DFT results

When Be3SeS2 (Cmc21) is calculated with r²SCAN, on the structure from HSE06, the r2SCAN electronic dielectric constant ε_∞ is 5.17.